DFT results

Crystal; Space group; Functional; ΔH_f [eV atom⁻¹]
Ba2CrSbO6; R3m; DFT-r2SCAN; -2.5